DFT results

crystal, case, theory, remark, zinc-67 quadrupolar coupling C_Q [MHz], η (EFG)
amorphous InGaZnO4 with a low mass density of 5.53 g cm⁻³, "Zn atom (neighbours O at 1.95 and 2.02 Å; H at 1.75 Å; nearest metal In at 2.54 Å; 1.55 Å from the defect) at an O vacancy holding one H (charge -1; as H on metal; the missing O was bonded to 2 In, 1 Ga and 1 Zn; nearest metals Zn at 1.6 Å, In at 2.0 Å, In at 2.7 Å, Ga at 3.3 Å and Zn at 3.4 Å)", r2SCAN, "such values missed their lab check; a learned potential made the glass; metals trap two of the electrons, and in HSE06 such forms are almost never as stable as charge +1; includes a lasting rearrangement of the glass", 37.3, 0.26